Calculated properties

gas-phase reaction SiH3OCH(CH3)2 → SiHOCH(CH3)2 + H2 | transition-state theory on ωB97M(2)//PBE0-D3(BJ) with Lindemann falloff (remark: the same calculation in ωB97M-V missed its lab check on main-group rates) | lg(k/s⁻¹) at 300 °C in 100 Pa of N$_{2}$ -11.9
WC in P-6m2, Ni migration by the vacancy mechanism, on W's site, paired with a vacancy of W | PBEsol on r2SCAN geometries (remark: not checked against measurements; activation energies built on it missed their lab check) | migration barrier within the (001) plane 3.51 eV | upper bound on the barrier to 3D long-range migration, E$_{m}$ 4.25 eV | maximum saddle-point energy of the dopant-moving jumps, with the lowest dopant–vacancy pair as zero 2.19 eV